- Ta3O4 (space group P-1): PET-MAD, harmonic (on a structure that the potential relaxed and DFT didn't) lowest optical phonon at Γ (negative if imaginary) by a learned potential 99 cm⁻¹, highest phonon at Γ without the LO shift by a learned potential 635 cm⁻¹, lowest phonon among the waves that double the cell (negative if imaginary) by a learned potential 32 cm⁻¹, most imaginary phonon (negative, or 0 if there is none) by a learned potential 0 cm⁻¹, top of the phonon spectrum by a learned potential 638 cm⁻¹, mean phonon frequency by a learned potential 308 cm⁻¹
- monoclinic Ni3UO6 (space group C2/m): PET-OMat, harmonic (on a structure that the potential relaxed and DFT didn't) lowest optical phonon at Γ (negative if imaginary) by a learned potential 109 cm⁻¹, highest phonon at Γ without the LO shift by a learned potential 654 cm⁻¹, lowest phonon among the waves that double the cell (negative if imaginary) by a learned potential 65 cm⁻¹, most imaginary phonon (negative, or 0 if there is none) by a learned potential 0 cm⁻¹, top of the phonon spectrum by a learned potential 672 cm⁻¹, mean phonon frequency by a learned potential 323 cm⁻¹